RPBE//rev-vdW-DF2 predicts that the reaction Si2* → 2 Si* on Al-terminated RuAl(100) (remark: not checked against measurements) has a ΔE_rxn (species adsorbed separately) of -0.02 eV. rev-vdW-DF2 gives the reaction H2* + F* → HF* + H* on Si-terminated C54-TiSi2(111) (remark: not checked against measurements) a ΔE_rxn (species adsorbed separately) of 0.71 eV. r²SCAN+rVV10 predicts that the reaction Mo(cht)(CO)3 → Mo(cht)(CO)2* + CO* (Mo(cht)(CO)3 = tricarbonyl(cycloheptatriene)molybdenum) at a full inhibitor layer of 3-hexyne (bound by hexyne → C6H9* + ½ H2; 3.3 per nm²) on bare Mo(110) (1.54 nm² cell) (remark: not checked against measurements) has an energy of the adsorbed products relative to the separated reactants of -0.44 eV. RPBE//rev-vdW-DF2 predicts that the Ru(CH2CHCHCH2)(CO)3* fragmentation step giving Ru(CH2CHCHCH2)(CO)2* + CO* on an Ru(0001) slab (remark: this method puts whole depositions too far uphill) has a ΔE_rxn (species adsorbed separately) of -0.37 eV. r²SCAN+rVV10 gives the reaction [C4H9S]* + MoCl5 → Cl* + [C4H9S]MoCl4 at a full inhibitor layer of butanethiol (bound by BuSH + OH* → C4H9S* + H2O; 2.7 per nm²), less one molecule per cell, on OH-terminated amorphous TiO2 (4.1 OH nm⁻²) (lateral cell area: 1.46 nm²) (remark: not checked against measurements; one patch of a glass that a learned potential made; the separated products may be too high) a reaction energy between isolated reactants and isolated products of -0.66 eV. optB88-vdW//rev-vdW-DF2 predicts that the reaction N(CH3)2* → CH3NCH2* + H* on Si-terminated ZrSi2(021) (axes c < a < b) (remark: not checked against measurements) has a ΔE_rxn (species adsorbed separately) of 0.32 eV. ωB97M-V//r²SCAN+rVV10 gives the reaction [C2H2N3]* + HfCp(NMe2)3 → NMe2* + [C2H2N3]Hf(C5H5)(NMe2)2 (HfCp(NMe2)3 = (cyclopentadienyl)tris(dimethylamido)hafnium) at a full inhibitor layer of 1,2,4-triazole (bound by triazole + NH2* → C2H2N3* + NH3; 3.4 per nm²), less one molecule per cell, on a-Si3N4 with 4.3 NH2/nm² and 4.3 NH/nm² (lateral cell area: 1.16 nm²) (remark: not checked against measurements; its edge-sharing tetrahedra may be unusually reactive; one patch of a glass that a learned potential made; the slab has a lower form) an energy of the adsorbed products relative to the separated reactants of -1.52 eV and a reaction energy between isolated reactants and isolated products of -0.81 eV. rev-vdW-DF2 gives the bond scission of adsorbed SiH2CH3 that gives CH3* and SiH2* on Si-terminated MoSi2(112) with the tetragonal crystal structure (remark: not checked against measurements) a ΔE_rxn (species adsorbed separately) of -0.37 eV. r²SCAN+rVV10 gives the reaction HfCl4 → HfCl3* + Cl* at a full inhibitor layer of acetic acid (bound by AcOH → C2H3O2* + ½ H2; 6.7 per nm²) on clean Cu(111) surface (lateral cell area: 1.48 nm²) (remark: not checked against measurements; the inhibitors move aside, over an unknown barrier) an energy of the adsorbed products relative to the separated reactants of -2.19 eV. r²SCAN+rVV10//rev-vdW-DF2 predicts that the reaction NiI* → Ni* + I* on Ni(111) (remark: this method puts whole depositions too far uphill) has a ΔE_rxn (species adsorbed separately) of 0.02 eV. rev-vdW-DF2//r²SCAN+rVV10 gives the reaction MoO2Br2 → MoO2Br* + Br* at a full inhibitor layer of butanethiol (bound by BuSH → C4H9S* + ½ H2; 5.6 per nm²) on pristine TiN(100) (lateral cell area: 1.78 nm²) (remark: not checked against measurements; other bonds change too; the inhibitors move aside, over an unknown barrier; the reference layer relaxed to a lower form) an energy of the adsorbed products relative to the separated reactants of -0.71 eV. RPBE//rev-vdW-DF2 predicts that *AlHF → *AlF + *H over Ir(111) (remark: this method puts whole depositions too far uphill; a bond is so stretched that an adsorbate may be little more than its pieces) has a ΔE_rxn (species adsorbed separately) of 0.09 eV. RPBE//rev-vdW-DF2 predicts that the reaction Al(C2H5)3Cl* + TiCpCl2* → Ti(C2H5)CpCl2* + Al(C2H5)2Cl* on Al-terminated γ-TiAl(110) (remark: this method puts whole depositions too far uphill; may include the slab's own magnetism) has a ΔE_rxn (species adsorbed separately) of 0.71 eV. rev-vdW-DF2 predicts that the reaction Cu(cyclo[CH2CH2CHCHCH2CHCHCH])(hfac)* → Cu(hfac)* + cyclo[CH2CH2CHCHCH2CHCHCH]* on Al-terminated θ-CuAl2(001) (hfac: hexafluoroacetylacetonate) (remark: this method puts whole depositions too far uphill; a pose with a barely broken bond is lower) has a ΔE_rxn (species adsorbed separately) of -0.82 eV. RPBE//r²SCAN+rVV10 gives the reaction SiH2* → Si* + H2(g) (elimination from an adsorbed fragment; the group's H leaves with one of its own H atoms) bridging neighbouring atoms of two dimers in one row (Si and Si) on Si(001) 2×1 surface without co-adsorbates (2.36 nm² slab cell) (remark: not checked against measurements; the reference surface relaxed to a lower form) a reaction energy to the separated products of 1.02 eV, an energy of reaction to the adsorbed products (desorption not included) of 1.02 eV and a product desorption energy of 0.00 eV. ωB97M-V//r²SCAN+rVV10 predicts that the reaction O-H* + MoO2Cl2 → O-MoO2Cl* + HCl at a full inhibitor layer of 1,3-diisopropylimidazol-2-ylidene (bound by IiPr + H* → C9H17N2*; 0.7 per nm²) on OH-terminated amorphous SiO2 (4.1 OH nm⁻²) (lateral cell area: 1.45 nm²) (remark: not checked against measurements; one patch of a glass that a learned potential made; the slab has a lower form) has a reaction energy between isolated reactants and isolated products of -0.90 eV. r²SCAN+rVV10 predicts that the reaction HfCl4 → HfCl3* + Cl* at a full inhibitor layer of hexanethiol (bound by HexSH + OH* → C6H13S* + H2O; 4.2 per nm²), less one molecule per cell, on OH-terminated amorphous HfO2 (6.7 OH nm⁻²) (lateral cell area: 1.19 nm²) (remark: not checked against measurements; one patch of a glass that a learned potential made) has an energy of the adsorbed products relative to the separated reactants of -1.23 eV. optB88-vdW//rev-vdW-DF2 gives the breakup of adsorbed SiOC(CF3)(CHC(CF3)(O)) into surface-bound hfac and one Si adatom on the rhodium (211) surface (hfac: hexafluoroacetylacetonate) (remark: not checked against measurements) a ΔE_rxn (species adsorbed separately) of 0.35 eV. r²SCAN+rVV10//rev-vdW-DF2 gives bond scission in SiIN(C(CH3)(NCH(CH3)2))(CH(CH3)2)* giving iPr-amd* + SiI* on CoSi(100) with mixed Co/Si termination (iPr-amd: N,N'-diisopropylacetamidinate) (remark: not checked against measurements; the slab's lower magnetic state isn't used) a ΔE_rxn (species adsorbed separately) of -0.45 eV. rev-vdW-DF2 gives the reaction CH2CH* → CH2* + CH* on Al/Co-terminated CoAl(110) (remark: not checked against measurements) a ΔE_rxn (species adsorbed separately) of 0.18 eV. optB88-vdW//rev-vdW-DF2 predicts that CH3CH2CHC* → CH3CHCHC* + H* on Ni/Si-terminated NiSi(111) (remark: not checked against measurements) has a ΔE_rxn (species adsorbed separately) of 0.06 eV. optB88-vdW//r²SCAN+rVV10 gives the reaction [C6H6N]* + GaMe3 → Me* + [C6H6N]GaMe2 (GaMe3 = trimethylgallium) at a full inhibitor layer of aniline (bound by aniline + OH* → C6H6N* + H2O; 4.5 per nm²) on OH-terminated amorphous Al2O3 (7.2 OH nm⁻²) (lateral cell area: 1.11 nm²) (remark: not checked against measurements; one patch of a glass that a learned potential made; the slab has a lower form) a reaction energy between isolated reactants and isolated products of 2.27 eV. HSE06-D3(BJ)//r²SCAN+rVV10 predicts that the reaction H* + H* → H2(g) (recombinative desorption) at the two atoms of one dimer (Si-H and Si-H) on otherwise pristine Si(001)-2×1 surface except for one Sb atom located just underneath the site (2.36 nm² slab cell) (remark: not checked against measurements) has a reaction energy to the separated products of 2.12 eV, an energy of reaction to the adsorbed products (desorption not included) of 2.03 eV and a product desorption energy of 0.10 eV. r²SCAN on r²SCAN+rVV10 geometries predicts that the reaction Al-N + NH3 → Al-NH2 + H-N of one molecule with one Al-N bond in a-AlN (lowest among the bonds of this kind examined) (remark: the same calculation in r2SCAN+rVV10 missed its lab check on reaction energies; a learned potential made the glass; the search is unsure in glasses with a metal; the attacked bond doesn't fully break; includes a lasting rearrangement of the glass) has a ΔrE relative to the infinitely separated molecule and glass, negative if exoergic of -0.52 eV.